Simulation summary

DD-PBE0 on HSE06 geometries gives Fe on Ga's site next to interstitial N in wurtzite GaN (P63mc) (charge +1, spin 5/2, about C1 symmetry, nucleus: Ga with 4 N at 1.90 to 2.01 Å, 3.47 Å from the atom with the most spin) (remark: a state with opposed spins is lower; not HSE06's ground state; the isotropic part lacks core polarization) an A_iso(⁶⁹Ga) of 21.7 MHz and a Ga-69 dipolar hyperfine constant A_dip (A∥ = A_iso + 2A_dip) of 4.69 MHz.